1. the reaction MoF5* → MoF4* + F* on Mo(110) precovered with 23.2 B per nm², 1.12 nm² cell: optB88-vdW//rev-vdW-DF2 (remark: the same calculation in rev-vdW-DF2 missed its lab check on clean surfaces' barriers; an adsorbed state may be short-lived; a ligand has nearly left the adsorbed molecule; the saddle has no imaginary mode on a rigid slab) activation energy of the reverse reaction from the separately adsorbed products 1.28 eV